Calculated properties

r2SCAN+rVV10 predicts that the band of the antisymmetric C-H stretch of CH3 bonded to N (the 2nd highest in wavenumber of 3 such; 2 modes per cell) at the reacting site before the step O-H* + (O)2Hf(NEtMe)2* → (O)3Hf(NEtMe)* + HNEtMe (earlier: Hf(NEtMe)4 binds at O-H and loses NEtMe as HNEtMe, then the grafted group loses NEtMe as HNEtMe to another O-H) on amorphous SiO2 with 4.1 OH/nm² (1.5 nm² supercell) (remark: such values missed their lab check in r2SCAN+rVV10; one small patch, and a learned potential made the glass) has a minimum harmonic wavenumber among the band's modes of 3032 cm⁻¹, a position of the band's highest-lying mode in the harmonic approximation of 3052 cm⁻¹, a harmonic vibrational wavenumber for light polarised along the surface normal of 3033 cm⁻¹ and a harmonic vibrational frequency (E ∥ surface) of 3050 cm⁻¹.

a mean-field microkinetic model on optB88-vdW//rev-vdW-DF2 (worse than guessing on published processes) predicts that thermal ALD of CuAl2 on Al/Cu-terminated θ-CuAl2(101) from Cu(acac)2, then Al(C2H5)3 (doses: 10 Pa for 2 s then 100 Pa for 10 s, with 5 s purges, acac: acetylacetonate) (remark: this model missed its lab check; growth from the precursor alone may be false; the precursor already loosens a ligand as it lands; the model has no sink for the precursor's carbon, so any that stays limits growth; saturation is unsure, as dense layers rebuild the surface; no growth of CuAl2, with solid Al2O3 favoured; that may be false, as this functional puts deposition too far uphill) has a net areal density of Al atoms added per cycle at 100 °C of 0.00 atoms/nm² and a net areal density of Cu atoms added per cycle at 100 °C of 0.00 atoms/nm².

r2SCAN ΔSCF on HSE06 geometries gives a Si atom (bonded to 1 F at 1.59 Å, 1 O at 1.64 Å and 2 Si at 2.36 Å; bonded to the added F; 0.5 Å into the Si from the Si/SiO2 interface at the channel's lower face) at a Si dangling bond (backed by two Si and one O) with added F (charge 0; 0.2 Å into the amorphous SiO2 from the Si/SiO2 interface at the channel's lower face) in a stack of La-incorporated HfO2/SiO2 on Si(001) (remark: atoms' shifts narrowly missed their lab check; one small model of the interface; the frozen core made Si's shifts 12% too large in test molecules) a defect-induced shift in the Si 2p binding energy of the same atom of 0.84 eV.

TASK predicts that an In vacancy near the interface of Al2O3 on In-terminated InP(001) (3.5 Å into the InP from interface 1, the upper cation-terminated (001) face of InP against Al2O3, at a site bonded to 4 P) (remark: one site in one model; a metastable level in HSE06; the defect moves or rebonds away from this site; includes a wider rearrangement of the stack; the same calculation in HSE06 missed its lab check) has an Et − Ev (0/-1), InP of 1.34 eV.